At the LDA level, the (010) surface plane of BiSn₃Au₆ [Cmc2₁] (d_slab = 10.8 Å) (remark: doubtful: it includes the strain energy of another functional's geometry) shows a surface energy γ of 0.8 J/m^2.
At the r2SCAN level, the (100) surface plane of Co₄ZrGe₆ [I-42m] (d_slab = 9.2 Å) shows an electronic DOS in a window of about ±0.2 eV centered on the Fermi energy of 0.593 states/eV per atom.
At the r²SCAN+D3(BJ) level, a neutral B vacancy in Ga₄BAs₄Sb [R3m] (vs. pure elements, 40 atoms/cell) shows an E_f of 0.2 eV.
At the HSE06 level, Cu replacing Mn in a sheet of HMnCl₃ (site fraction 1/6) (remark: not the ground state; doubtful) shows an electron affinity of 5.4 eV.